Computed values

According to PBEsol, the band of the twist of CH2 bonded to two C (the lower in wavenumber of 2 such; one mode per cell) at the reacting site after the step Ru(chd)(CO)3 → Ru(chd)(CO)2* + CO (chd = 1,3-cyclohexadiene) on α-cristobalite SiO<sub>2</sub>(101) slab bearing 4.9 single silanols (≡Si-OH) per square nanometer of surface (1.6 nm² per periodic cell) (remark: not checked against measurements; the product may have lower forms) has an out-of-plane IR intensity per cell of 5.9 km/mol. According to rev-vdW-DF2, the band of the bend of OH bonded to Ga and In (mixed with the bend of OH bonded to two Zn; the 3rd highest in wavenumber of 4 such; one mode per cell) at the reacting site after the step O-H* + WF6 → O-WF5* + HF on a-InGaZnO<sub>4</sub> (6.9 OH/nm²) (1.2 nm² per periodic cell) (remark: not checked against measurements; one small patch, and a learned potential made the glass; the product may have lower forms) has an out-of-plane IR intensity per cell of 5.9 km/mol. According to PBEsol, the band of the scissor of NH2 bonded to Si (one mode per cell) at the reacting site before the step N-HfCl3* + N2H4 → N-HfCl2(NHNH2)* + HCl (earlier: HfCl4 binds at N-H and loses Cl as HCl) on β-Si<sub>3</sub>N<sub>4</sub>(0001) with 6.0 NH<sub>2</sub>/nm² and 6.0 NH/nm² (1.5 nm² per periodic cell) (remark: not checked against measurements) has an out-of-plane IR intensity per cell of 25 km/mol. According to r2SCAN+rVV10, the band of the twist of CH2 bonded to two C (mixed with the rock of CH3 bonded to C; one mode per cell) at the reacting site after the step O-H* + Ru(EtCp)(dmpd) → O-Ru(EtCp)* + Hdmpd (dmpd = 2,4-dimethylpentadienyl) on hydroxylated monoclinic HfO2(-111), with 2.3 terminal OH and 2.3 bridging OH per nm² (1.3 nm² cell) (remark: not checked against measurements; the product may have lower forms) has an out-of-plane IR intensity per cell of 0.8 km/mol. According to r2SCAN+rVV10, the band of the antisymmetric deformation of CH3 bonded to C (4 modes per cell) at the reacting site after the step Ru(dmbd)(CO)3 → Ru(dmbd)(CO)2* + CO* (dmbd = 2,3-dimethylbutadiene) on bare W(110) surface (1.1 nm² per periodic cell) (remark: not checked against measurements; the product may have lower forms) has an out-of-plane IR intensity per cell of 9.2 km/mol. At the r2SCAN+rVV10 level, the band of the Ge-H stretch of GeH bonded to two Ge (one mode per cell) at the reacting site after the step GeH3* → GeH* + H2(g) (at two bonded surface atoms (Ge-GeH3 and Ge-H)) on otherwise H-covered Si(110) (1.3 nm² cell) (remark: not checked against measurements; the product may have lower forms) shows an out-of-plane IR intensity per cell of 1.3 km/mol.